Calculated properties

the third intermediate in the aqueous cleavage of the Si-O bond of SiF3-OHf(OH)3 (a cluster model of a silicate of Hf) by water (3 further explicit waters, in pure water, associative path; at this point: adduct) was studied in B3LYP-D4/C-PCM, where its silicon–oxygen separation along the bond to the leaving group equals 1.810 angstrom.